crystal & symmetry & method & result \\
\hline
Sc4Ag3 & I4/mmm & r²SCAN & ε2^inter(0.5 eV) 36; ε2^inter(0.75 eV) 23; ε2^inter(1 eV) 24; ε2^inter(1.25 eV) 25; ε2^inter(1.5 eV) 18; ε2^inter(2 eV) 14 \\
LuCuW2O8 & P2/c & r²SCAN & average Bader volume per Lu atom 11.8 Å³; average Bader volume per Cu atom 10.9 Å³; average Bader volume per W atom 9.1 Å³; average Bader volume per O atom 12.8 Å³ \\
C14H12ClNO3 & P-1 & r2SCAN+rVV10 & formation energy from the elements -0.22 eV/atom \\
Sr2Pt4InBi3 & P-4m2 & r2SCAN+rVV10 & ε2^inter(3 eV) 9.3; ε2^inter(5 eV) 7.7 \\
HoSnGe & Cmcm & r²SCAN & ρλ along the worst axis 27.7 ×10⁻¹⁶ Ω m² \\
Ca2Pd3PtSn4 & P-4m2 & r²SCAN & mass per unit volume 7.96 g/cc \\
Cu[B(OH)4]Cl & P4/n & r2SCAN+U & Vzz at the Cu nucleus -18.2 ×10²¹ V/m²; ηQ(Cu) 0.00; Cu quadrupolar coupling magnitude 96.6 MHz; maximum copper nuclear quadrupole resonance (NQR) frequency 48.3 MHz; Vzz at the H nucleus 3.73 ×10²¹ V/m²; ηQ(H) 0.12 \\
C2H2BF3IN & P21/c & r2SCAN+rVV10 & me* (7° from [10−1]) 3.6 m₀; effective electron mass at 23° to the ab-plane normal 8.3 m₀; me*[010] 11 m₀ \\
C11H20Cl3NO3 & P21 & r2SCAN+rVV10 & me* (8° from [10−1]) 34 m₀; me*[010] 47 m₀; me* (6° from [101]) 47 m₀ \\
Y6Rh2AuTe3 & C2/m & r2SCAN+rVV10 & Re(ε) at 633 nm 4.7; imaginary part of the dielectric function at 633 nm 5.1 \\
YScTe3 & P21/m & r2SCAN+rVV10 & effective mass of holes at 7° to the a-axis 0.26 m₀; hole eff. mass (b direction) 0.73 m₀; effective hole mass along a direction tilted 7° from the normal to the a–b plane 0.86 m₀ \\
Cu2InBr8 & C2/m & r2SCAN+rVV10 & μ0M 0.035 T; spin polarization P at the Fermi energy -100 % \\